| crystal | symmetry | system | functional | result |
|---|---|---|---|---|
| LiScO2 | R-3m, rhombohedral | carriers: electrons | PBEsol, with the gap widened to HSE06's | ε∞ (scissor-corrected to the HSE06 gap) 3.6; total (electronic + ionic) dielectric constant with the gap shifted to that of HSE06 22.8 |
| Ni2MnGa | I4/mmm, tetragonal | - | DFT (r2SCAN) | shear elastic modulus 70 GPa; Young's modulus 183 GPa |
| WRe3 | P-6m2 | (10-10) surface | DFT (r2SCAN) | specific surface energy 2.93 J/m2 |
| BaSiP2 | C2/c, monoclinic | - | DFT (r2SCAN) | shear elastic modulus 34 GPa; Young's modulus 84 GPa |